Simulation summary

formula	method	remark	thermodynamic threshold (T = 0 K) [eV]
gas-phase dissociative ionization e⁻ + Ru(allyl)Cl(CO)2 → Ru(allyl)Cl(CO)⁺ + CO + 2 e⁻	r2SCAN-D4//ωB97X-D3(BJ)	not checked against measurements	9.58
gas-phase dissociative electron attachment e⁻ + GeH2(PMe3) → GeH(PMe3)⁻ + H	B2GP-PLYP-D3(BJ)//ωB97X-D3(BJ)	not checked against measurements	2.53